Pb₄SnTe₅ (lead tin telluride) (C2/m); MACE-MPA-0 (machine-learned potential); B0: 38 GPa
CdLi₂SiTe₄ (I4̄); DFT-r2SCAN; B0: 28 GPa
Al₃Ga₃PAs₅ (P3m1), cell parameters taken from In₃Al₃PAs₅; PET-OMat-S+D3(BJ) (machine-learned potential); B0: 40 GPa
Ag-Cu-Sn compound Ag₂CuSn (Pm); PET-MAD-S 1.6 (machine-learned potential); B0: 90 GPa
ordered In₀.₅Al₀.₅Sb (P4̄m2); PET-OMat-S (machine-learned potential); B0: 43 GPa
In₈N₇P (Cm); SevenNet-l3i5 (machine-learned potential); B0: 113 GPa
Rb₂InScSe₄ (rubidium indium scandium selenide) (I4̄2m); PET-OMat-S (machine-learned potential); B0: 19 GPa
Lu-In-Al compound LuIn₂Al (P4/mmm), cell parameters taken from LuIn₂Ga; PET-MAD-S 1.6 (machine-learned potential); B0: 63 GPa
TaC (tantalum carbide) (P6₃/mmc), pressure: 3 GPa; SevenNet-0 (machine-learned potential); B0: 255 GPa [experimental value: TaC (Fm-3m) at ambient pressure: bulk modulus 330 GPa]
LaAgTi₂O₆ (lanthanum silver titanium oxide) (P4/mmm); MACE-MPA-0+D3(BJ) (machine-learned potential); B0: 201 GPa
Na3LiI4 (P-43m); PW91; B0: 12 GPa
NiRuGeSi (Pm); SevenNet-0 (machine-learned potential); B0: 166 GPa
BAlP2 (P-4m2); DFT-PBE; B0: 110 GPa
Pt-Cu compound PtCu₅ (C2/m); EAM (force field); B0: 141 GPa
InN (F-43m); PET-OMat-S (machine-learned potential); B0: 120 GPa [experimental value: InN (wurtzite, P63mc): bulk modulus 144 GPa (X-ray diffraction)]
AlInPSb (R3m), pressure: 3 GPa; MACE-MPA-0 (machine-learned potential); B0: 75 GPa